First-principles data

free-standing (110) slab of polar orthorhombic (Pca21) HfO2 with 6 cation layers, bulk polarization along c, pristine surfaces by r2SCAN+rVV10 (remark: not checked against measurements) → mean cation Bader charge in cation layer 1 (counted from the surface, mean of both faces) 2.58 e, mean cation Bader charge in cation layer 2 (counted from the surface, mean of both faces) 2.65 e, mean cation Bader charge in cation layer 3 (counted from the surface, mean of both faces) 2.66 e